DFT results

We ran r2SCAN+rVV10 on C₁₆H₁₅Br₃S₂ [P-1] and found that its barycentre of the filled part of the Br 4p band referenced to the valence band edge E_v is -3.49 eV.

We ran DFT-r2SCAN on Mn₁₀CuN₈ [C2/m] and found that its Cu 3d electron count per atom (filled states) is 9.6, its copper 3d band centre (filled states only, Fermi level at zero) is -3.16 eV, its Mn 3d electron count per atom (filled states) is 5.3, its manganese 3d band centre (filled states only, Fermi level at zero) is -3.73 eV, its N 2p electron count per atom (filled states) is 4.4 and its nitrogen 2p band centre (filled states only, Fermi level at zero) is -5.32 eV.

We ran r2SCAN+rVV10 on Bi₂AuK₂Rb₃ [R-3m] and found that its energy above hull (E_hull) is 0.0 meV/atom, its atomisation energy per atom is 2.18 eV/atom, its ρ is 5.00 g/cm^3 and its formation enthalpy with spin-orbit coupling is -0.511 eV/atom.

When ZnRh₂Mg₈ [C2/m] is calculated with DFT-r2SCAN, the intraband plasma frequency is 4.61 eV, the v_F,rms is 7.33 ×10⁵ m/s, the ρλ is 18.1 ×10⁻¹⁶ Ω m², the ħω_p,min is 3.85 eV, the maximum Drude plasma frequency is 5.16 eV and the resistivity–mean free path product along the best axis is 14.8 ×10⁻¹⁶ Ω m².